Simulation summary

Crystal  System  Functional  Remark  Result
amorphous In-Zn oxide (In:Zn = 1:1)  O atom (bonded to 3 In and 1 Zn; 3.67 Å from the defect) at an O vacancy (charge +2; the missing O was bonded to 4 In; nearest metals In at 2.1 Å, In at 2.3 Å, In at 2.6 Å, In at 2.7 Å and Zn at 3.0 Å)  LAK on r²SCAN geometries  such values missed their lab check; a learned potential made the glass; includes a lasting rearrangement of the glass  quadrupole coupling C_Q of ¹⁷O 2.41 MHz
dried non-crystalline SiO2 with strained, surface-exposed Si and free OH at an areal density of 1.4 nm⁻²  N atom (bonded to H, N and C) of intact adsorbed benzotriazole, areal coverage of 0.69 per square nanometer  PBEsol ΔSCF on r²SCAN+rVV10 geometries  not checked against measurements; one small patch, and a learned potential made the glass; the surface is metastable, as it has a lower form; less sure, as electrons probably drifted into a level that the hole pulls down  core-level N 1s binding-energy shift (relative to N bonded to H, C and N in gaseous benzotriazole) 1.70 eV
isolated system of one neutral yttrium atom and one neutral lead atom  lowest state found, referenced to the free atoms  scalar-relativistic MP2  not checked against measurements; lacks spin-orbit coupling, which matters here  interaction energy (1.1 Å apart) 188.8 eV; interaction energy (1.2 Å apart) 126.6 eV; interaction energy (1.3 Å apart) 86.18 eV; interaction energy (1.4 Å apart) 59.12 eV; interaction energy (1.5 Å apart) 40.32 eV; interaction energy (1.6 Å apart) 27.31 eV
S substituting for one Mo atom at a depth of 3.0 Å in Mo(100)  -  r²SCAN+rVV10 on rescaled rev-vdW-DF2 geometries  the same calculation in rev-vdW-DF2 missed its lab check on pure metals  substitution energy (S taken from gaseous H2S minus H2, Mo returned to solid Mo) 1.16 eV; segregation energy (from the like site 4.6 Å deep, negative if this site is favored) -0.75 eV